Calculated properties

SrRuFeO6 (P312); HSE06; calculated energy gap 1.70 eV
Ba3Zn2Sn2 (C2/m), Hg substituting for Zn, 1 in 8; SG4 (remark: doubtful: it includes the strain energy of another functional's geometry); substitution energy E_sub -0.69 eV
FeSi (Pm-3m), (110) surface, 9.7 Å film; rMS-RPBEl; work function 4.83 eV
CsMg4SbBi2 (P4/mmm, tetragonal), neutral Cs_i center, 32-atom cell, μi = μi(pure element); r2SCAN (remark: doubtful); formation energy 3.26 eV
Al5GaAs3Sb3 (Pmm2, orthorhombic); HSE06; calculated widest band gap in the vicinity of the Fermi level 1.343 eV; calculated highest occupied to lowest unoccupied eigenvalue gap 1.343 eV
AlInPt2Mg4 (11-20) surface (P-6m2, hexagonal), 6.7 Å thin film; HSE06; D(E) averaged from about 0.2 eV below to about 0.2 eV above EF 0.428 states/eV per atom
Zn6S4SeTe (Cm, monoclinic), neutral Te_Zn center (site 4 of 6), 36-atom cell, μi = μi(pure element); SevenNet-l3i5 (machine-learned potential); formation energy 2.75 eV
In3AsS3 (Cm, monoclinic); HSE06; formation enthalpy -0.55 eV atom⁻¹
Ga2Pt2Ba (I4/mmm, tetragonal); HSE06; D(E) averaged from about 0.4 eV below to about 0.4 eV above EF 0.454 states/eV per atom
Pt6VTi (P4/mmm, tetragonal), Ta_V center, sublattice concentration 1/4; PBEsol; D(E) averaged from about 0.4 eV below to about 0.4 eV above EF 0.781 states/eV per atom; spin polarization around the Fermi energy 52.25 %; total spin magnetic moment of the cell 5.054 μB; largest on-site spin moment 1.589 μB
Ta3Nb2CrC6 (P3m1), Fe substituting for Cr, 1 in 4; r²SCAN+rVV10; D(E) averaged from about 0.4 eV below to about 0.4 eV above EF 0.320 states/eV per atom; spin polarization around the Fermi energy -4.61 %; total spin magnetic moment of the cell 9.191 μB; largest on-site spin moment 2.659 μB
GaCaSrSi (Amm2, orthorhombic), Ta_Ca center, sublattice concentration 1/7; vdW-DF2; D(E) averaged from about 0.4 eV below to about 0.4 eV above EF 0.507 states/eV per atom
AuPt (P4/nmm, tetragonal), neutral Au_Pt center, Au-rich limit, 36-atom supercell; HSE06 (remark: doubtful: it includes the strain energy of another functional's geometry); formation energy 0.06 eV
CaRbH2F (P4/mmm, tetragonal), Cs_Rb center, sublattice concentration 1/6; PET-OMat-S (machine-learned potential); substitution energy E_sub -0.04 eV
Sb4Te3 (R-3m, rhombohedral), Ga_Sb center (6-fold site), sublattice concentration 1/16; HSE06 (remark: doubtful: it includes the strain energy of another functional's geometry); substitution energy E_sub -0.21 eV
tetragonal perovskite barium titanium oxide, Mg_Ti center, dopant: Mg, 25%; AK13; calculated widest band gap in the vicinity of the Fermi level 2.654 eV; calculated highest occupied to lowest unoccupied eigenvalue gap 0.000 eV [experimental value: undoped BaTiO3 (P4mm): band gap = 3.4 eV]
Ni2SrGe (R-3m, rhombohedral); PET-OMat-S (machine-learned potential); bulk elastic modulus 69 GPa
Ni2Ru4Sc5Hf (I4/mmm, tetragonal); r2SCAN; bulk elastic modulus 147 GPa
Ni2Pt4Co3 (C2/m, monoclinic); r2SCAN; formation enthalpy -0.13 eV atom⁻¹
Al9Mn3Si (P63/mmc, hexagonal), Ga_Al center (13-fold site), sublattice concentration 1/18; r²SCAN+rVV10 (remark: doubtful: the moment doesn't fit the electron count, so bands are partly filled on this k-mesh); total spin magnetic moment of the cell 10.44 μB; largest on-site spin moment 2.009 μB
Sn4GeSe5 (1 0 0) surface (I4, tetragonal), 13.9 Å thin film; HSE06; calculated energy gap 0.63 eV
Cu4MnS5 (I-4, tetragonal); HSE06; net magnetic moment μ 0.10 μ_B/atom
CrNaCs2F6 (1 1 0) surface (Fm-3m, cubic), 9.2 Å thin film; HSEsol; E_vac − E_VBM 6.68 eV
ZrBaP2 (C2/m, monoclinic); r2SCAN; lattice parameter a 6.913 Å; lattice parameter b 3.993 Å; c-axis lattice parameter 7.604 Å; mass density 4.824 g/cm³; average nearest-neighbor distance 2.829 Å; mean interatomic distance between zirconium and its 6 nearest neighbouring atoms 2.712 Å
NbN (I41md), (110) surface, 7.1 Å film; LAK; calculated energy gap 0.22 eV [experimental value: bulk NbN (δ, cubic, Fm-3m): band gap = 0 eV (a metal, no gap)]
Ti3Hf2CN4 (I4mm, tetragonal); PET-OMat-S (machine-learned potential); single-crystal elastic constant C44 132.3 GPa; VRH Poisson's ratio 0.238; isotropic aggregate VP 7.167 km s⁻¹; transverse sound velocity vt of the polycrystalline aggregate 4.202 km s⁻¹; Debye temperature from elastic constants 629.3 K
MnCoO4 (C2/m), sheet, 3 layers; HSE06+D3(BJ) (remark: doubtful: this k-mesh is coarse for a metal); E_vac − E_VBM 9.36 eV
AgRh2Sc3 (P4/mmm, tetragonal); PBEsol; D(E) averaged from about 0.4 eV below to about 0.4 eV above EF 0.630 states/eV per atom
Al5N3As2 (C2); PET-MAD-S 1.6 (machine-learned potential); Voigt–Reuss–Hill shear modulus 76.44 GPa; VRH-averaged elastic modulus E 193.8 GPa; highest phonon frequency at q = 0 for the cell used in the calculation 622.6 cm⁻¹; VRH Poisson's ratio 0.268; empirical Vickers hardness estimate 11.54 GPa; isotropic aggregate VP 7.978 km s⁻¹
Mg2Cd8S6TeSe3 (Pm); revM06; calculated energy gap 3.07 eV
Si2CGe (Pmc21), neutral Si vacancy (site 2 of 4), 32-atom cell; r2SCAN; largest displacement magnitude among host-lattice atoms 0.488 Å
strontium stannate (Imma, orthorhombic), Ag_Sn center, dopant: Ag, 12.5%; r2SCAN; total spin magnetic moment of the cell 1 μB; largest on-site spin moment 0.329 μB